tin(IV) oxide (R$\bar{3}$m, no. 166) by r2SCAN+D3(BJ) → density 6.409 g cm⁻³, mean distance to the closest neighbouring atom 2.094 Å, cell length a 3.202 Å, unit-cell parameter c 39.58 Å, average O-site bond length (3 nearest neighbors) 2.094 Å; vs experiment: SnO2 (cassiterite, P42/mnm): density = 7 g/cm³ (synthetic)
plumbic oxide (I4$_1$/amd, no. 141) by DFT-r2SCAN → density 8.219 g cm⁻³, mean distance to the closest neighbouring atom 2.177 Å, cell length a 4.236 Å, unit-cell parameter c 10.77 Å, smallest separation between any lead atom and another atom 2.177 Å; vs experiment: PbO2 (β, P42/mnm): density = 9.375 g/cm³ (single crystal)
Cd4SeTe3 (P3m1) by DFT-r2SCAN → density 5.611 g cm⁻³, mean distance to the closest neighbouring atom 2.771 Å, cell length a 4.566 Å, unit-cell parameter c 14.94 Å, average Se-site bond length (4 nearest neighbors) 2.719 Å
Mo$_3$Ta$_2$V$_2$ (C2/m, no. 12) by DFT-r2SCAN → density 11.38 g cm⁻³, mean distance to the closest neighbouring atom 2.676 Å, cell length a 9.521 Å, lattice parameter b 4.399 Å, unit-cell parameter c 5.278 Å, lattice angle β of the conventional cell 97.16 deg
Eu3MgPt4 (P4/mmm) by DFT-PBEsol → density 12.97 g cm⁻³, mean distance to the closest neighbouring atom 2.941 Å, cell length a 3.423 Å, unit-cell parameter c 13.77 Å, average Mg-site bond length (8 nearest neighbors) 2.803 Å
Co$_3$Mn$_8$Nb (P3m1, no. 156) by DFT-PBEsol → density 8.806 g cm⁻³, mean distance to the closest neighbouring atom 2.333 Å, cell length a 4.559 Å, unit-cell parameter c 7.431 Å, average Co-site bond length (16 nearest neighbors) 2.687 Å
Cd3PbS3Se (P4/mmm) by DFT-r2SCAN → density 6.593 g cm⁻³, mean distance to the closest neighbouring atom 2.817 Å, cell length a 5.633 Å, unit-cell parameter c 5.712 Å, average Pb-site bond length (6 nearest neighbors) 2.830 Å
VZr$_2$HfSe$_8$ (P2/m, no. 10) by rev-vdW-DF2 → density 6.096 g cm⁻³, mean distance to the closest neighbouring atom 2.623 Å, cell length a 6.359 Å, lattice parameter b 3.673 Å, unit-cell parameter c 12.17 Å, lattice angle β of the conventional cell 90.06 deg